Calculated properties

ordered Bi2Te1.5Se1.5 [R3m, no. 160], temperature: 600, bands: hse06, carriers: holes, doping: 19
functional: phonons at Γ and the response to a field (r²SCAN+rVV10)
static dielectric constant εs (AMSET input): 62.1
effective phonon energy for polar optical scattering: 18 meV

ordered CdTe0.25Se0.75 [Pmm2, no. 25]
functional: phonons at Γ and the response to a field (r²SCAN+rVV10)
static dielectric constant εs (AMSET input): 10.2
effective phonon energy for polar optical scattering: 24 meV

VZn2N3 [Cmc2_1, no. 36]
functional: phonons at Γ and the response to a field (r²SCAN)
static dielectric constant εs (AMSET input): 16.2
effective phonon energy for polar optical scattering: 73 meV

AlMg2AgSe4 [I-42m, no. 121]
functional: phonons at Γ and the response to a field (r²SCAN)
static dielectric constant εs (AMSET input): 7.4
effective phonon energy for polar optical scattering: 37 meV

MgAg2GeS4 [Pc, no. 7], temperature: 900, bands: hse06, carriers: electrons, doping: 19
functional: phonons at Γ and the response to a field (r²SCAN)
static dielectric constant εs (AMSET input): 8.0
effective phonon energy for polar optical scattering: 34 meV

MgCu2SiTe4 [I-42m, no. 121]
functional: phonons at Γ and the response to a field (r²SCAN)
static dielectric constant εs (AMSET input): 10.8
effective phonon energy for polar optical scattering: 32 meV

BiCaKCl6 [P2_1, no. 4], temperature: 900, bands: hse06, carriers: electrons, doping: 19
functional: phonons at Γ and the response to a field (r²SCAN)
static dielectric constant εs (AMSET input): 8.9
effective phonon energy for polar optical scattering: 29 meV

ZnTeO4 [P2/c, no. 13]
functional: phonons at Γ and the response to a field (r²SCAN)
static dielectric constant εs (AMSET input): 13.3
effective phonon energy for polar optical scattering: 55 meV

SnP2Se6 [R3]
functional: phonons at Γ and the response to a field (r²SCAN+rVV10)
static dielectric constant εs (AMSET input): 12.0
effective phonon energy for polar optical scattering: 19 meV

VZn2BiO6 [P-1, no. 2]
functional: phonons at Γ and the response to a field (r²SCAN)
static dielectric constant εs (AMSET input): 14.8
effective phonon energy for polar optical scattering: 45 meV

Ag2InAlSe4 [I-4]
functional: phonons at Γ and the response to a field (r²SCAN+rVV10)
static dielectric constant εs (AMSET input): 9.6
effective phonon energy for polar optical scattering: 24 meV

Cu2CdGeSe2S2 [C2]
functional: phonons at Γ and the response to a field (r²SCAN)
static dielectric constant εs (AMSET input): 12.5
effective phonon energy for polar optical scattering: 25 meV